| formula | space group | case | functional | remark | result |
|---|---|---|---|---|---|
| HfO₂(1̄11) (monoclinic, hydroxylated, 2.3 terminal OH nm⁻² + 2.3 bridging OH nm⁻²) | - | N atom (in C9H17HfN2; bonded to 2 C and Hf, and to Hf of the surface; one of 2 alike) of the adsorbed product of the step O-H* + HfCp(NMe2)3 → O-Hf(C5H5)(NMe2)2* + HNMe2, coverage 0.76 per nm² | PBEsol ΔSCF on r2SCAN+rVV10 geometries | its lab check passed, but had no case like this; the product may have lower forms | N 1s binding energy (referenced to the vacuum level of the adsorbate-free surface, calibrated to one measured line) 403.22 eV |
| α-cristobalite SiO₂(101) with 4.9 Q³ silanols/nm² | - | Al atom (in C4H10AlO; bonded to O and C, and to 2 O of the surface) of the adsorbed product of the step O-H* + AlMe2(OiPr) → O-AlMe(OiPr)* + CH4, coverage 0.61 per nm² | HSE06 ΔSCF on r2SCAN+rVV10 geometries | not checked against measurements; the product may have lower forms | relative Al 2p3/2 binding energy (zero at Al bonded to O and 2 C in gas-phase Me2AlOiPr) -0.01 eV |
| gaseous RuHF3 | - | name: trifluorohydridoruthenium | r2SCAN-D4//ωB97X-D3(BJ) | not checked against measurements; a ground state's spin is unsure | vertical IE 10.24 eV; adiabatic ionisation potential (AIP) 10.06 eV; EA_vert 1.31 eV; adiabatic electron affinity 3.18 eV |
| Al | Fm3̄m, No. 225 | in uniaxial strain normal to (111), lateral lattice held | RPBE | past the first instability in r2SCAN | σ_true at 18% tensile strain 9.93 GPa; σ_true at 21% tensile strain 10.3 GPa; σ_true at 24% tensile strain 10.4 GPa; σ_true at 27% tensile strain 10.5 GPa; σ_true at 30% tensile strain 10.4 GPa; σ_true at 33% tensile strain 10.2 GPa |
| ZrPtAl | P-62c | r2SCAN structure | PBEsol | - | Sharvin conductance per unit area through the (0001) plane 0.495 ×10¹⁵ S/m²; Sharvin conductance per unit area through the (101̄0) plane 0.217 ×10¹⁵ S/m²; Sharvin conductance per unit area through the (112̄0) plane 0.222 ×10¹⁵ S/m²; Sharvin conductance per unit area through the (101̄1) plane 0.360 ×10¹⁵ S/m² |
| amorphous In2O3 | - | In atom (bonded to 5 O; 2.68 Å from the defect) at interstitial H (charge -1; as a hydroxyl; nearest metals In at 2.7 Å, In at 2.8 Å, In at 2.9 Å, In at 3.0 Å and In at 3.1 Å) | HSE06 on r2SCAN geometries | such values missed their lab check, which had only other elements; a learned potential made the glass; it may ionize in a larger cell; metals trap two of the electrons, and in HSE06 such forms are almost never as stable as charge +1 | ¹¹⁵In NQCC (C_Q) -287 MHz |
| CuAu-ordered Ga₀.₅Al₀.₅As | - | Mg interstitial, an ordered alloy, in the growth that favours it most, with chemical potentials relative to the elements of -0.72 eV for Mg | r2SCAN with HSE06 band edges | a lower state may be missing; the guest may have taken a host atom's site; not checked against measurements | energy of formation for net charge 0 with the electron chemical potential at the VBM 2.47 eV |
| reaction Ti(CH3)Cl3(g) + 4 Al(CH3)3(g) + 7/2 H2(g) → TiAl(s) + 3 Al(CH3)2Cl(g) + 7 CH4(g) | - | - | r2SCAN+rVV10//rev-vdW-DF2 | this method missed its lab check, putting depositions too far uphill | reaction energy (electronic) -5.80 eV; Gibbs reaction energy at 200 °C, all gases at 1 bar each -5.53 eV; Gibbs reaction energy at 300 °C, all gases at 1 bar each -5.59 eV; Gibbs reaction energy at 400 °C, all gases at 1 bar each -5.64 eV |